Calculated properties

We ran r2SCAN meta-GGA on a (001)-oriented Fe4Ni5Zn surface [Pmmm] and found that its surface formation energy is 1.96 J m-2. We ran r2SCAN meta-GGA on a (011)-oriented YVFe11 surface [Imm2] and found that its surface formation energy is 2.09 J m-2. We ran r2SCAN meta-GGA on the (100) face of strontium yttrium tantalate (Sr2YTaO6) [I4/m] and found that its surface formation energy is 1.24 J m-2. When a (102)-oriented YZnAsO surface [P4/nmm] is calculated with r2SCAN+rVV10, the surface formation energy is 0.92 J m-2. We ran r2SCAN+rVV10 on a (210)-oriented K2SnSe3 surface [P-1] and found that its surface formation energy is 0.25 J m-2. When a (20-1)-oriented Fe5B2 surface [C2/c] is calculated with r2SCAN+rVV10, the surface formation energy is 2.87 J m-2. We ran r2SCAN meta-GGA on the (011) surface of MnMoN2 [Pbcm] (remark: perhaps lowered by a distortion) and found that its surface formation energy is 2.35 J m-2. We ran r2SCAN meta-GGA on a (130)-oriented Zn2GaO2N surface [Cmc21] and found that its surface formation energy is 1.37 J m-2.